Simulation summary

Al<sub>2</sub>NP (Cm, No. 8), -1% [100] uniaxial strain by DFT-PBEsol -> E<sub>strain</sub> 0.954 meV/atom, applied uniaxial stress (σ > 0 for tension) -2.058 GPa
AuAs (I4/mmm), on the lattice of AuSb by DFT (r2SCAN) -> mean nearest-neighbour (NN) spacing 2.655 Å, average distance from the As site to its 6 nearest neighbors 2.846 Å
PdTeI<sub>2</sub> (P2<sub>1</sub>/m, No. 11) by r2SCAN+D3(BJ) -> mean atomic volume 30.8 Å^3/atom
inverse Heusler Mn<sub>2</sub>FeGa (F-43m, No. 216), -1% (001) biaxial strain by PBEsol+SOC -> mean density of states in a window of roughly ±0.2 eV centred on E<sub>F</sub> 1.561 states/eV per atom, largest single-site spin moment (m<sub>max</sub>) 2.402 Bohr magnetons, largest single-atom μ<sub>orb</sub> (magnitude) 0.067 Bohr magnetons